Q: What does SevenNet-0 (machine-learned potential) give for Pt3Au8 (space group C2/m)?
A: The energy of formation is 0.03 eV/atom.

Q: What does vdW-DF-cx give for fluorite-type SnO2 (space group Fm-3m) (remark: doubtful: it includes the strain energy of another functional's geometry)?
A: The energy of formation is -1.68 eV/atom.
Experiment gives SnO2 (tetragonal, P42/mnm) a formation enthalpy of -577.6 kJ/mol (298.15 K).

Task: estimate the r2SCAN+D3(BJ) result for V2TiReS8 (space group Amm2) (remark: doubtful: a missing or small moment may come from starting with too little spin, or none).
Answer: energy of formation -1.10 eV/atom

Task: estimate the MACE-MPA-0 (machine-learned potential) result for Co3RuPtNi3 (space group Fmmm, no. 69).
Answer: energy of formation 0.06 eV/atom